DFT results

Crystal & Symmetry & Method & Result \\
\hline
Ba3Sn3N4 & C2 & DFT (r2SCAN) & density ρ 5.36 g cm⁻³; energy relative to competing phases 47 meV per atom; cohesive energy E$_{c}$ 4.08 eV atom⁻¹; electronic density of states at the Fermi level N(E$_{F}$) 0.22 per eV per atom \\
(113) tetragonal GaCo$_{4}$Fe$_{2}$Si surface & P4/mmm, #123 & DFT (r2SCAN) & surface energy γ 2.6 J/m2 \\
Ni2IrO5 & P-1 & hybrid DFT (HSE06) & net spin moment 0.0 μ_B/atom \\
rhombohedral Sn$_{2}$Ba$_{2}$Te & R-3m, #166 & DFT (r2SCAN) & net spin moment 0.0 μ_B/atom \\
monoclinic MoCrFeO$_{6}$ & P2$_{1}$/c, #14 & r2SCAN+U & theoretical smallest direct gap 1.45 eV \\
monoclinic In$_{5}$ScS$_{4}$ & P2/m, #10 & r2SCAN+rVV10 & cell volume per atom 26 Å^3/atom \\
SrZrNSF & Pmmn & AFQMC on cohesion (against r2SCAN) & change in cohesive energy on going from DFT to auxiliary-field QMC 0.08 eV atom⁻¹ \\
Ca3Fe2B4C4AsP & Aea2 & DFT (r2SCAN) & highest magnetic moment on any atom 2.61 Bohr magnetons; spontaneous magnetization 0.00 T; absolute value of the spin polarization at E$_{F}$ 0.00 %; ferromagnetic stabilization energy relative to the lowest competing magnetic order -278 meV per magnetic atom \\